We ran r2SCAN meta-GGA on the (001) facet of Mo2MnB4 (space group Immm) and found that its work function is 4.94 eV.
We ran r2SCAN meta-GGA on YAuF6 (space group Cmme) and found that its mean atomic volume is 15.2 Å^3/atom.
We ran PBEsol+DMFT at 600 K with a fixed double counting on Ti2VN3 (space group Immm) and found that its DMFT magnetic-ion character of the band-edge states (lesser of the two edge values, 0 if there is no gap or a broad band defines it) is 0.00 %.
We ran HSE06 hybrid DFT on Cs2CdGe4 (space group Fddd) and found that its calculated direct gap Eg^dir is 1.88 eV and its calculated band gap with SOC is 1.43 eV.